Relaxed structures from a DFT study of these cases:
- Ca on Ga's site with added H near the interface of Al2O3 on GaN(0001)
- Ca on Ga's site near the interface of Al2O3 on GaN(0001)

They can include metastable forms and reference structures, such as a clean host or a free molecule. Learned potentials proposed many of the starting structures, and made any amorphous part.

A periodic cell (Al52CaGa74H5N75O79, charge +4), relaxed in r2SCAN:
286
Lattice="11.4785 0 0 -0.4415 11.47 0 -0.3313 -0.3754 23.6772" pbc="T T T"
N 7.867 5.504 0.038
N 0.8 10.094 0.032
N 8.745 2.467 0.103
N 2.53 4.01 0.059
N 10.954 4.794 0.107
N 6.968 8.556 0.147
N 6.543 0.179 0.217
N 0.336 1.694 0.175
N 4.753 6.271 0.154
N 1.688 7.072 0.239
N 3.909 9.371 0.178
N 10.049 7.842 0.291
N 9.159 10.898 0.276
Ga 5.158 1.489 0.648
Ga 2.156 2.204 0.67
Ga 10.479 3.021 0.746
Ga 7.357 3.748 0.65
Ga 4.304 4.484 0.725
Ga 2.544 10.633 0.725
Ga 8.304 0.741 0.825
Ga 1.224 5.254 0.77
Ga 9.581 6.017 0.784
Ga 6.553 6.758 0.757
Ga 3.483 7.582 0.796
Ga 0.345 8.37 0.819
Ga 5.671 9.834 0.802
Ga 10.971 11.344 0.78
Ga 8.686 9.095 0.868
N 2.111 2.217 2.648
N 5.192 1.455 2.65
N 10.506 2.987 2.706
N 7.403 3.744 2.655
N 4.302 4.509 2.692
N 1.23 5.279 2.72
N 9.615 6.028 2.738
N 6.53 6.797 2.722
N 3.439 7.576 2.738
N 5.652 9.861 2.744
N 2.542 10.632 2.699
N 10.961 11.385 2.731
N 8.295 0.704 2.758
N 0.36 8.346 2.761
N 8.724 9.103 2.794
Ga 6.522 0.185 3.331
Ga 3.43 0.948 3.304
Ga 0.359 1.709 3.341
Ga 8.735 2.494 3.345
Ga 5.647 3.239 3.282
Ga 2.547 3.986 3.336
Ga 7.849 5.51 3.342
Ga 4.764 6.287 3.344
Ga 10.949 4.763 3.366
Ga 1.679 7.053 3.378
Ga 10.065 7.813 3.372
Ga 6.964 8.575 3.391
Ga 3.877 9.364 3.357
Ga 0.803 10.121 3.406
Ga 9.189 10.891 3.38
N 5.644 3.278 5.25
N 6.522 0.191 5.287
N 3.43 0.975 5.266
N 0.347 1.721 5.298
N 8.733 2.486 5.302
N 2.53 4.005 5.299
N 10.938 4.775 5.32
N 7.843 5.534 5.294
N 4.749 6.315 5.301
N 1.667 7.056 5.322
N 10.056 7.821 5.315
N 6.965 8.6 5.336
N 3.871 9.374 5.309
N 9.18 10.892 5.326
N 0.788 10.126 5.359
Ga 5.21 1.506 5.789
Ga 8.288 0.698 5.934
Ga 2.1 2.226 5.946
Ga 10.495 2.994 5.949
Ga 7.404 3.762 5.923
Ga 4.295 4.532 5.899
Ga 6.521 6.811 5.939
Ga 3.419 7.596 5.949
Ga 5.635 9.881 5.95
Ga 11.378 -0.052 5.996
Ga 1.214 5.286 5.977
Ga 9.599 6.049 5.953
Ga 0.332 8.325 5.996
Ga 8.745 9.104 5.959
Ga 2.556 10.666 5.963
H 4.684 0.505 7.584
N 5.194 1.384 7.823
N 4.289 4.515 7.847
N 11.306 0.031 7.91
N 8.279 0.692 7.889
N 2.063 2.243 7.923
N 10.466 3.023 7.906
N 7.363 3.722 7.872
N 1.206 5.254 7.95
N 9.55 6.013 7.901
N 6.522 6.813 7.884
N 3.409 7.6 7.908
N 0.296 8.17 7.896
N 8.767 9.092 7.914
N 5.666 9.88 7.909
N 2.726 10.745 7.871
Ga 8.715 2.47 8.518
Ga 5.602 3.274 8.488
Ga 2.551 4.007 8.545
Ga 7.809 5.514 8.547
Ga 4.75 6.316 8.482
Ga 6.996 8.599 8.512
Ga 3.891 9.385 8.543
Ga 9.172 10.895 8.523
Ga 6.585 0.168 8.585
Ga 0.278 1.75 8.561
Ga 10.883 4.79 8.566
Ga 1.656 7.04 8.572
Ga 10.051 7.758 8.577
Ga 3.23 0.971 8.707
Ca 0.808 10.066 8.929
N 5.592 3.236 10.391
N 4.756 6.331 10.402
N 6.989 8.665 10.445
N 6.447 0.248 10.509
N 8.709 2.458 10.454
N 2.582 4.001 10.502
N 10.854 4.786 10.539
N 7.786 5.521 10.507
N 3.788 9.397 10.509
N 9.16 10.887 10.499
N 3.323 0.918 10.613
N 0.321 1.739 10.578
N 1.66 7.076 10.59
N 10.058 7.759 10.555
Ga 7.355 3.716 11.043
Ga 1.201 5.234 11.026
Ga 10.414 3.008 11.135
Ga 4.362 4.566 11.068
Ga 6.494 6.862 11.061
Ga 3.471 7.584 11.119
Ga 8.77 9.104 11.131
Ga 5.63 9.903 11.059
Ga 11.209 0.061 11.22
Ga 8.222 0.701 11.182
Ga 5.122 1.531 11.184
Ga 2.095 2.273 11.249
Ga 9.494 6.013 11.286
N 0.695 10.067 11.43
Ga 2.619 10.634 11.435
Ga 0.261 8.108 11.459
H 8.341 0.587 12.705
O 0.089 10.654 12.738
O 1.068 5.001 12.844
O 6.62 7.356 12.817
O 4.774 1.95 12.933
O 7.296 3.338 12.852
O 4.791 4.763 12.889
O 3.91 7.491 12.904
O 5.418 9.943 12.878
O 9.163 8.93 12.955
O 1.825 2.453 13.06
O 10.355 2.981 13.053
O 9.056 6.11 13.152
O 0.218 7.77 13.313
O 2.695 10.841 13.264
Al 8.16 7.64 13.668
Al 5.597 3.301 13.752
Al 0.46 3.555 13.807
Al 5.355 8.312 13.828
Al 8.69 2.879 13.891
Al 4.06 6.027 13.922
Al 0.863 6.285 14.037
Al 4.33 10.808 13.988
Al 10.556 8.986 14.286
Al 1.273 11.16 14.44
Al 2.831 2.421 14.553
O 8.624 1.293 14.732
O -0.295 5.144 14.849
O 2.479 6.127 14.764
O 7.014 8.571 14.85
O 0.346 0.735 14.933
O 5.49 0.51 15.031
O 4.117 3.61 14.995
Al 9.343 5.685 14.951
O 4.378 9.373 15.015
O 5.13 6.806 15.054
O 6.651 2.967 15.217
O 8.969 3.973 15.192
O 9.671 7.579 15.154
O 0.686 9.619 15.227
O 9.455 10.213 15.209
Al 10.123 0.485 15.342
O 2.952 0.801 15.348
O 1.336 3.118 15.359
Al 7.009 1.17 15.607
O 7.564 5.918 15.668
Al 7.963 9.616 15.959
Al 6.524 7.281 16.154
Al 7.461 4.196 16.305
Al 4.48 0.859 16.549
Al 2.467 6.501 16.497
O 7.238 11.074 16.538
Al 0.652 1.988 16.639
Al 4.344 3.976 16.733
Al -0.122 5.074 16.656
Al 4.114 9.152 16.703
O 10.381 1.457 16.778
O 0.754 6.57 16.753
O 2.621 8.224 16.806
Al 0.978 9.023 16.897
O 9.757 5.789 16.982
Al 9.605 7.569 17.105
O 7.967 8.253 17.101
O 6.153 1.439 17.221
O 3.826 2.394 17.31
O 5.925 4.534 17.365
O 3.214 5.213 17.427
O 5.341 8.013 17.364
O 10.757 8.882 17.433
O 0.044 3.57 17.53
O 3.989 10.753 17.471
O 8.51 3.789 17.779
Al 9.58 2.431 18.001
Al 7.15 0.35 18.076
O 1.514 1.353 18.073
O 1.552 9.822 18.458
O 8.528 1.151 18.711
Al 9.069 5.312 18.715
Al 3.35 2.331 19.01
O 9.695 7.189 19.008
Al 5.08 7.663 19.083
Al 10.29 9.325 19.115
Al 1.546 -0.035 19.178
Al 5.9 4.637 19.193
O 5.919 10.782 19.253
O -0.617 11.024 19.297
Al 0.32 3.453 19.4
O 2.151 3.657 19.385
Al 2.918 5.322 19.375
O 4.646 5.998 19.439
O 1.651 6.637 19.413
O 3.75 8.804 19.423
O 8.696 10.111 19.369
Al 4.107 10.648 19.372
O 10.573 2.184 19.481
O 10.709 4.94 19.492
O 3.401 0.599 19.595
Al 9.875 0.495 19.679
O 4.842 3.263 19.681
O 7.537 5.197 19.705
Al 1.942 8.438 19.651
Al -0.203 6.663 19.836
O 6.512 8.082 19.943
Al 7.125 9.676 19.866
O 0.108 8.499 20.083
O 1.589 -0.292 21.125
O 0.53 3.594 21.32
O 3.029 5.152 21.3
O 3.986 10.62 21.324
O 9.33 0.635 21.408
O 6.728 2.059 21.361
O 3.418 2.284 21.542
Al 5.249 2.938 21.541
O 5.811 4.766 21.544
O 2.039 8.633 21.471
O 8.956 3.855 21.577
Al 7.605 5.133 21.63
O 10.795 6.324 21.573
O 7.243 9.756 21.64
Al 3.168 0.454 21.651
O 8.028 6.916 21.732
O 4.836 7.644 21.741
Al 0.477 9.589 21.749
Al 2.237 3.639 21.83
O 10.034 9.267 21.75
Al 8.353 2.132 21.881
Al 10.606 4.519 21.882
Al 6.638 8.065 21.873
Al 4.48 5.898 21.953
Al 3.667 9 21.991
Al 9.633 7.532 22.135
Al 8.768 10.479 22.125
H -0.021 1.297 22.83
H 6.245 -0.223 22.872
H 1.352 6.729 22.895
N 3.095 0.515 23.643
N 5.263 2.871 23.648

A periodic cell (Al52CaGa74H5N75O79, charge +4), relaxed in r2SCAN:
286
Lattice="11.4785 0 0 -0.4415 11.47 0 -0.3313 -0.3754 23.6772" pbc="T T T"
N 5.59 3.237 -0.001
N 2.52 4.007 0.05
N 0.788 10.089 0.037
N 8.727 2.465 0.111
N 10.939 4.789 0.095
N 7.853 5.499 0.053
N 6.532 0.173 0.218
N 0.324 1.69 0.172
N 4.746 6.263 0.164
N 1.676 7.064 0.235
N 6.958 8.551 0.151
N 3.9 9.366 0.18
N 10.036 7.837 0.295
N 9.144 10.897 0.28
Ga 5.148 1.479 0.649
Ga 2.147 2.202 0.662
Ga 10.468 3.019 0.739
Ga 7.344 3.743 0.664
Ga 4.291 4.475 0.727
Ga 2.533 10.627 0.723
Ga 8.287 0.737 0.832
Ga 1.211 5.245 0.76
Ga 9.573 6.009 0.781
Ga 6.543 6.754 0.762
Ga 3.471 7.574 0.787
Ga 0.335 8.361 0.813
Ga 5.663 9.83 0.801
Ga 10.957 11.341 0.775
Ga 8.676 9.091 0.866
N 2.106 2.21 2.641
N 5.188 1.445 2.651
N 10.496 2.979 2.702
N 7.395 3.733 2.674
N 4.303 4.489 2.7
N 1.224 5.262 2.715
N 9.611 6.015 2.739
N 6.528 6.788 2.728
N 3.437 7.554 2.73
N 5.655 9.857 2.745
N 2.536 10.62 2.709
N 10.949 11.379 2.73
N 8.279 0.699 2.767
N 0.353 8.329 2.758
N 8.721 9.093 2.793
Ga 3.431 0.95 3.295
Ga 0.354 1.705 3.328
Ga 5.641 3.216 3.312
Ga 2.543 3.974 3.338
Ga 7.847 5.499 3.348
Ga 4.764 6.269 3.342
Ga 3.882 9.341 3.327
Ga 6.507 0.183 3.353
Ga 8.733 2.484 3.356
Ga 10.945 4.75 3.368
Ga 1.676 7.035 3.366
Ga 10.056 7.801 3.365
Ga 6.964 8.566 3.388
Ga 0.781 10.107 3.383
Ga 9.173 10.884 3.371
N 6.505 0.181 5.311
N 3.425 0.96 5.258
N 0.344 1.717 5.283
N 8.737 2.471 5.315
N 5.644 3.235 5.278
N 2.539 3.983 5.302
N 10.94 4.758 5.324
N 7.848 5.516 5.301
N 4.76 6.287 5.3
N 1.673 7.03 5.311
N 10.049 7.803 5.31
N 6.974 8.579 5.335
N 3.883 9.338 5.28
N 9.158 10.881 5.316
N 0.756 10.103 5.361
Ga 2.541 10.628 5.795
Ga 5.186 1.472 5.922
Ga 7.406 3.744 5.94
Ga 4.307 4.503 5.915
Ga 6.528 6.792 5.943
Ga 3.427 7.562 5.933
Ga 5.651 9.854 5.935
Ga 11.343 -0.042 5.964
Ga 8.277 0.686 5.952
Ga 2.094 2.207 5.956
Ga 10.502 2.979 5.968
Ga 1.221 5.26 5.98
Ga 9.604 6.03 5.962
Ga 0.326 8.277 5.976
Ga 8.751 9.094 5.963
H 3.885 11.039 7.42
N 2.963 10.749 7.741
N 11.263 0.065 7.863
N 8.267 0.683 7.906
N 5.199 1.481 7.887
N 2.084 2.201 7.927
N 10.496 3 7.925
N 7.419 3.747 7.888
N 4.313 4.503 7.859
N 1.222 5.225 7.947
N 9.585 6.012 7.908
N 6.544 6.809 7.887
N 3.426 7.549 7.89
N 0.325 8.136 7.877
N 8.794 9.092 7.918
N 5.685 9.864 7.901
Ga 8.738 2.459 8.533
Ga 5.658 3.254 8.501
Ga 4.78 6.278 8.491
Ga 7.027 8.596 8.518
Ga 6.526 0.206 8.562
Ga 3.458 1.068 8.647
Ga 0.309 1.718 8.627
Ga 2.574 3.979 8.553
Ga 10.901 4.769 8.587
Ga 7.845 5.523 8.566
Ga 1.674 7.007 8.585
Ga 10.083 7.761 8.595
Ga 3.976 9.251 8.585
Ca 0.933 10.153 8.626
Ga 9.184 10.9 8.567
N 5.632 3.248 10.419
N 4.787 6.315 10.408
N 7.003 8.658 10.445
N 6.486 0.241 10.505
N 8.74 2.44 10.474
N 2.605 3.965 10.507
N 7.816 5.525 10.52
N 3.846 9.362 10.493
N 9.227 10.881 10.531
N 3.385 0.906 10.563
N 0.344 1.638 10.625
N 10.875 4.743 10.552
N 1.7 7.015 10.566
N 10.079 7.738 10.551
N 0.812 9.982 10.9
Ga 1.22 5.203 11.031
Ga 7.389 3.718 11.059
Ga 4.378 4.55 11.083
Ga 6.516 6.859 11.091
Ga 3.483 7.564 11.12
Ga 8.787 9.101 11.12
Ga 5.65 9.91 11.078
Ga 8.278 0.671 11.164
Ga 5.152 1.522 11.185
Ga 2.113 2.215 11.243
Ga 10.469 2.936 11.163
Ga 9.531 6.012 11.307
Ga 2.562 10.597 11.335
Ga -0.094 -0.164 11.367
Ga 0.331 8.189 11.356
H 8.334 0.552 12.713
O 1.097 5.032 12.85
O 6.617 7.39 12.835
O 4.801 1.944 12.933
O 7.321 3.351 12.863
O 4.801 4.779 12.902
O 3.91 7.5 12.898
O 9.109 8.965 12.936
O 5.361 9.985 12.877
O 1.828 2.452 13.061
O 10.387 3.006 13.079
O 9.051 6.125 13.148
O 0.226 7.831 13.224
O -0.253 10.774 13.163
O 2.603 10.846 13.175
Al 8.17 7.674 13.695
Al 5.607 3.309 13.754
Al 0.492 3.602 13.816
Al 5.331 8.365 13.831
Al 8.72 2.916 13.902
Al 4.056 6.05 13.929
Al 0.857 6.365 13.992
Al 4.221 10.87 13.967
Al 10.583 9.184 14.152
Al 1.173 11.154 14.412
Al 2.825 2.414 14.557
O 8.646 1.312 14.707
O -0.278 5.212 14.847
O 2.465 6.174 14.761
Al 9.356 5.731 14.944
O 6.984 8.623 14.858
O 5.525 0.502 15.009
O 4.12 3.61 14.983
O 4.309 9.414 14.993
O 5.112 6.847 15.064
O 9.645 7.633 15.115
O 0.416 0.78 15.232
O 6.667 2.984 15.215
O 8.976 4.018 15.198
O 9.444 10.261 15.238
O 3.022 0.768 15.268
O 0.708 9.604 15.252
Al 10.141 0.523 15.395
O 1.354 3.153 15.363
Al 7.023 1.183 15.595
O 7.554 5.959 15.666
Al 7.957 9.653 15.957
Al 6.514 7.324 16.15
Al 7.453 4.238 16.288
Al 4.491 0.863 16.513
Al 2.465 6.527 16.495
O 7.25 11.115 16.558
Al 0.619 2.035 16.669
Al 4.319 3.983 16.719
Al -0.109 5.138 16.654
Al 4.101 9.182 16.685
O 10.295 1.56 16.814
O 0.75 6.65 16.775
O 2.639 8.233 16.852
Al 0.964 8.991 16.895
O 9.76 5.834 16.979
Al 9.599 7.616 17.052
O 7.958 8.289 17.101
O 6.141 1.465 17.205
O 3.797 2.391 17.273
O 5.9 4.55 17.34
O 3.188 5.217 17.422
O 5.338 8.058 17.364
O 10.739 8.909 17.444
O 0.101 3.649 17.539
O 3.986 10.776 17.472
O 8.476 3.849 17.784
Al 7.112 0.37 18.081
Al 9.475 2.461 18.054
O 1.508 1.432 18.151
O 1.538 9.833 18.467
Al 9.049 5.372 18.714
O 8.459 1.179 18.778
Al 3.256 2.314 18.948
O 9.675 7.211 19.02
Al 5.066 7.68 19.074
Al 10.272 9.341 19.114
Al 1.529 -0.029 19.192
Al 5.874 4.645 19.159
O 5.897 10.792 19.26
O -0.637 11.052 19.29
Al 0.3 3.473 19.39
O 2.139 3.68 19.42
Al 2.903 5.338 19.375
O 4.632 6.012 19.429
O 1.63 6.648 19.426
O 3.74 8.815 19.449
O 8.682 10.136 19.393
Al 4.087 10.657 19.37
O 10.529 2.219 19.482
O 10.67 4.953 19.522
O 3.384 0.605 19.606
Al 9.852 0.514 19.687
O 4.811 3.268 19.651
O 7.503 5.215 19.706
Al 1.928 8.45 19.651
Al -0.223 6.682 19.842
O 6.497 8.092 19.947
Al 7.106 9.689 19.869
O 0.09 8.52 20.092
O 1.57 -0.285 21.135
O 0.51 3.592 21.32
O 3.016 5.169 21.307
O 3.975 10.629 21.334
O 9.318 0.646 21.423
O 6.697 2.057 21.382
Al 5.213 2.943 21.488
O 2.024 8.638 21.477
O 3.417 2.29 21.565
O 8.926 3.857 21.579
O 5.787 4.756 21.557
Al 7.579 5.132 21.615
O 10.786 6.338 21.584
O 7.223 9.761 21.646
Al 3.157 0.458 21.65
O 8.009 6.911 21.74
Al 2.222 3.646 21.807
O 4.826 7.642 21.754
O 10.016 9.27 21.765
Al 0.462 9.589 21.75
Al 8.333 2.135 21.887
Al 10.585 4.526 21.857
Al 6.623 8.067 21.871
Al 4.467 5.899 21.962
Al 3.655 9.003 21.984
Al 9.615 7.535 22.137
Al 8.75 10.483 22.126
H -0.032 1.294 22.827
H 6.233 -0.229 22.872
H 1.338 6.723 22.891
N 3.084 0.511 23.648

A periodic cell (Al52CaGa74H5N75O79, charge +4), relaxed in r2SCAN:
286
Lattice="11.4785 0 0 -0.4415 11.47 0 -0.3313 -0.3754 23.6772" pbc="T T T"
N 2.528 4.015 0.05
N 7.861 5.507 0.038
N 0.795 10.099 0.03
N 8.735 2.474 0.101
N 10.95 4.799 0.098
N 6.96 8.562 0.144
N 6.533 0.183 0.212
N 0.331 1.7 0.17
N 4.749 6.273 0.157
N 1.684 7.074 0.234
N 3.904 9.374 0.176
N 10.043 7.847 0.287
N 9.15 10.906 0.274
Ga 5.15 1.494 0.648
Ga 2.155 2.208 0.662
Ga 10.47 3.029 0.736
Ga 7.347 3.753 0.655
Ga 4.301 4.484 0.727
Ga 2.541 10.638 0.721
Ga 8.289 0.749 0.821
Ga 1.221 5.256 0.764
Ga 9.577 6.021 0.779
Ga 6.549 6.763 0.757
Ga 3.477 7.585 0.795
Ga 0.341 8.371 0.811
Ga 5.663 9.841 0.804
Ga 10.964 11.35 0.773
Ga 8.679 9.099 0.86
N 5.178 1.456 2.644
N 2.111 2.219 2.639
N 10.492 2.996 2.693
N 7.387 3.746 2.659
N 4.302 4.505 2.693
N 1.225 5.278 2.715
N 9.607 6.032 2.733
N 6.524 6.801 2.719
N 3.433 7.575 2.737
N 5.644 9.87 2.746
N 2.536 10.634 2.692
N 10.948 11.393 2.727
N 8.272 0.713 2.752
N 0.353 8.344 2.751
N 8.714 9.102 2.785
Ga 6.499 0.198 3.35
Ga 3.427 0.947 3.316
Ga 0.354 1.728 3.308
Ga 8.724 2.499 3.343
Ga 5.637 3.225 3.314
Ga 2.546 3.987 3.333
Ga 7.841 5.511 3.342
Ga 4.76 6.284 3.343
Ga 9.161 10.895 3.348
Ga 10.941 4.767 3.36
Ga 1.673 7.053 3.375
Ga 10.058 7.815 3.365
Ga 6.954 8.579 3.387
Ga 3.868 9.366 3.355
Ga 0.796 10.119 3.385
N 6.498 0.2 5.301
N 3.411 0.958 5.27
N 0.338 1.748 5.268
N 8.726 2.489 5.3
N 5.629 3.24 5.273
N 2.532 4.003 5.293
N 10.931 4.78 5.314
N 7.836 5.534 5.293
N 4.747 6.31 5.297
N 1.657 7.059 5.32
N 10.049 7.825 5.309
N 6.955 8.603 5.331
N 3.857 9.371 5.305
N 0.757 10.136 5.338
N 9.139 10.895 5.3
Ga 11.331 -0.022 5.829
Ga 8.261 0.708 5.934
Ga 5.163 1.468 5.935
Ga 2.101 2.225 5.943
Ga 10.486 3.005 5.943
Ga 7.388 3.759 5.932
Ga 4.302 4.523 5.91
Ga 9.594 6.052 5.95
Ga 6.515 6.813 5.939
Ga 3.414 7.59 5.942
Ga 8.735 9.1 5.944
Ga 5.621 9.888 5.944
Ga 1.213 5.28 5.964
Ga 0.324 8.337 5.993
Ga 2.533 10.655 5.969
H 0.303 11.001 7.726
N 11.35 0.04 7.845
N 8.301 0.678 7.891
N 5.179 1.478 7.882
N 2.114 2.213 7.912
N 10.492 2.996 7.904
N 7.4 3.749 7.877
N 4.31 4.536 7.851
N 1.213 5.226 7.938
N 9.569 6.018 7.899
N 6.531 6.829 7.883
N 3.409 7.596 7.902
N 0.307 8.191 7.896
N 8.776 9.086 7.9
N 5.657 9.893 7.899
N 2.593 10.672 7.877
Ga 6.509 0.225 8.535
Ga 8.724 2.47 8.516
Ga 5.63 3.254 8.486
Ga 2.587 3.987 8.531
Ga 7.822 5.527 8.545
Ga 4.76 6.322 8.481
Ga 1.658 7.001 8.533
Ga 6.991 8.618 8.505
Ga 3.89 9.399 8.5
Ga 9.168 10.861 8.521
Ga 3.437 0.928 8.569
Ga 0.353 1.788 8.566
Ga 10.886 4.778 8.559
Ga 10.065 7.759 8.573
Ca 1.033 9.789 9.237
N 5.612 3.273 10.407
N 4.763 6.357 10.402
N 6.992 8.688 10.439
N 6.455 0.268 10.488
N 8.722 2.469 10.452
N 2.595 4.021 10.49
N 10.865 4.791 10.533
N 7.798 5.542 10.507
N 3.76 9.421 10.489
N 9.194 10.892 10.478
N 3.356 0.924 10.557
N 0.339 1.737 10.563
N 1.651 7.113 10.577
N 10.067 7.772 10.558
Ga 7.367 3.733 11.044
Ga 1.212 5.247 11.015
Ga 5.624 9.931 11.033
Ga 10.43 3.01 11.13
Ga 4.377 4.586 11.063
Ga 6.503 6.881 11.058
Ga 3.475 7.607 11.113
Ga 8.773 9.117 11.13
Ga 11.236 0.062 11.222
Ga 8.227 0.708 11.157
Ga 5.128 1.559 11.168
Ga 2.132 2.271 11.205
Ga 9.502 6.017 11.284
Ga 0.243 8.095 11.516
N 0.696 10.086 11.518
Ga 2.657 10.7 11.464
H 8.381 0.563 12.678
O 1.078 5.023 12.837
O 6.641 7.378 12.813
O 0.089 10.671 12.796
O 4.765 1.968 12.933
O 7.312 3.342 12.851
O 4.81 4.782 12.888
O 3.922 7.512 12.897
O 5.414 9.961 12.857
O 1.841 2.455 13.023
O 10.376 2.988 13.048
O 9.184 8.95 12.952
O 9.075 6.127 13.152
O 0.228 7.776 13.349
O 2.707 10.858 13.288
Al 5.61 3.314 13.746
Al 8.18 7.659 13.67
Al 0.489 3.559 13.788
Al 5.372 8.334 13.817
Al 8.708 2.894 13.888
Al 4.083 6.047 13.911
Al 4.349 10.827 13.989
Al 0.882 6.288 14.054
Al 10.568 9.014 14.304
Al 2.863 2.421 14.51
Al 1.285 11.168 14.474
O 8.636 1.308 14.725
O 2.506 6.13 14.756
O 7.027 8.594 14.844
O -0.279 5.153 14.854
O 5.506 0.53 15.029
O 0.366 0.749 14.974
O 4.133 3.615 14.989
Al 9.359 5.7 14.953
O 5.146 6.828 15.048
O 4.405 9.393 15.013
O 6.661 2.983 15.215
O 8.973 3.993 15.185
O 9.665 7.602 15.155
O 0.695 9.621 15.245
O 9.466 10.239 15.217
O 1.368 3.123 15.327
Al 10.135 0.513 15.354
O 2.971 0.817 15.35
Al 7.022 1.191 15.606
O 7.577 5.94 15.678
Al 7.971 9.638 15.957
Al 6.532 7.304 16.15
Al 7.463 4.216 16.297
Al 4.489 0.878 16.546
Al 2.501 6.523 16.481
O 7.247 11.094 16.538
Al 0.674 2.022 16.629
Al 4.342 3.985 16.726
Al -0.092 5.121 16.657
O 0.771 6.646 16.695
Al 4.134 9.175 16.7
O 10.385 1.518 16.77
O 2.656 8.237 16.803
Al 0.979 8.971 16.895
O 9.78 5.809 16.982
Al 9.592 7.583 17.11
O 7.964 8.279 17.104
O 6.162 1.458 17.22
O 3.832 2.407 17.314
O 5.923 4.546 17.357
O 3.206 5.221 17.421
O 5.352 8.028 17.364
O 10.751 8.886 17.436
O 0.12 3.623 17.521
O 4.001 10.771 17.471
O 8.513 3.811 17.772
Al 9.554 2.439 18.004
Al 7.145 0.358 18.075
O 1.52 1.373 18.075
O 1.547 9.813 18.45
O 8.524 1.157 18.715
Al 9.07 5.326 18.717
Al 3.35 2.337 19.01
O 9.683 7.191 19.012
Al 5.08 7.671 19.08
Al 10.297 9.346 19.112
Al 1.554 -0.032 19.162
Al 5.899 4.644 19.185
O 5.922 10.787 19.253
O -0.613 11.044 19.285
Al 0.329 3.467 19.386
O 2.162 3.667 19.401
Al 2.917 5.334 19.372
O 4.644 6.005 19.429
O 1.64 6.645 19.397
O 3.751 8.811 19.425
O 8.702 10.124 19.374
Al 4.111 10.654 19.374
O 10.571 2.205 19.462
O 10.707 4.948 19.493
O 3.402 0.601 19.591
Al 1.94 8.446 19.649
Al 9.881 0.512 19.679
O 4.846 3.269 19.679
O 7.534 5.203 19.703
Al -0.212 6.673 19.84
O 6.512 8.088 19.942
Al 7.129 9.681 19.863
O 0.103 8.507 20.084
O 1.589 -0.291 21.117
O 0.527 3.598 21.313
O 3.024 5.17 21.298
O 3.986 10.625 21.323
O 9.335 0.648 21.407
O 6.724 2.058 21.359
O 3.417 2.288 21.536
Al 5.248 2.942 21.536
O 5.806 4.772 21.545
O 2.036 8.634 21.469
Al 3.166 0.458 21.645
O 8.951 3.86 21.573
Al 7.599 5.138 21.628
O 10.79 6.332 21.573
O 7.242 9.763 21.637
O 8.023 6.921 21.732
O 4.833 7.647 21.739
Al 0.475 9.594 21.748
Al 2.236 3.647 21.815
O 10.031 9.276 21.751
Al 8.347 2.139 21.88
Al 10.603 4.523 21.872
Al 6.633 8.072 21.871
Al 4.478 5.903 21.957
Al 3.664 9.003 21.988
Al 9.627 7.54 22.131
Al 8.765 10.49 22.122
H -0.024 1.304 22.825
H 6.231 -0.219 22.866
H 1.353 6.729 22.889
N 3.09 0.519 23.635
N 5.259 2.874 23.644
